## SiO2(0001) (α-quartz, 9.7 geminal silanols per nm² as prepared) after adsorption of HCl to a coverage of 0.7 per nm², reaction HCl(g) → HCl(surface, split or whole), 1.44 nm² cell
RPA@PBEsol//r2SCAN+rVV10 results
remark: not checked against measurements
mean energy change of the reaction on going from zero to this coverage: -0.12 eV

## Si0.5Ge0.5(100)-(2×1) precovered with 1 ML H (one per dimer atom), after adsorptive uptake of 3.3 O/nm², reaction H2O(g) → O(surface) + H2(g), 1.23 nm² cell
r2SCAN+rVV10 results
remark: this method missed its lab check on metals; a rebuilt layer, which a real surface needn't reach; one random arrangement of the alloy
mean energy change of the reaction on going from zero to this coverage: -1.37 eV

## initially bare W(110), after adsorbing 7.1 F per nm², reaction HF(g) → F(surface) + 1/2 H2(g), 0.85 nm² cell
r2SCAN+rVV10 results
remark: this method missed its lab check
mean energy change of the reaction on going from zero to this coverage: -1.41 eV

## initially bare monoclinic ZrO2(-111), after replacing 1.5 O per nm² by S, reaction O(surface) + 1/2 S2(g) → S(surface) + 1/2 O2(g), 1.33 nm² cell
RPBE//r2SCAN+rVV10 results
remark: not checked against measurements
mean energy change of the reaction on going from zero to this coverage: 1.38 eV